Simulation summary

According to rSCAN, Al2Se2ClBr (Cm) has a calculated Eg^dir of 3.855 eV. According to LDA, ZrMoS4 (Pm) has a density of states N(E) averaged over approximately EF ± 0.2 eV of 0.591 states/eV per atom. According to PBEsol, Al2BP2As (I-4m2) has a min. optical phonon freq. at Γ (imag. as negative) of 91.73 cm-1. At the PBEsol+SOC level, Mn3Mo (Immm) ((001) in-plane biaxial strain of -2.4%, no out-of-plane cell relaxation) shows a total magnetic moment per atom of 0.73 μB/atom. At the PBEsol level, Rb2AuCl (R3m) shows a static k value of 6.1. At the r²SCAN level, YCo3B2 (P6/mmm) (on the lattice of ScCo3B2) shows a density of states N(E) averaged over approximately EF ± 0.2 eV of 0.362 states/eV per atom, a spin polarization near EF of -14.89 %, a largest on-site spin moment of 0.360 μB, an ab-plane unscreened plasma frequency of 2.397 eV and a basal-plane ρλ of 33.10 10⁻¹⁶ Ω m². According to r2SCAN+rVV10, HfZrPtS6 (P3m1) has a ΔEf of -1.42 eV per atom. At the r²SCAN level, Ba3Sc4O9 (R-3) (remark: without LO-TO splitting) shows a highest Γ-point phonon frequency of 728 cm-1.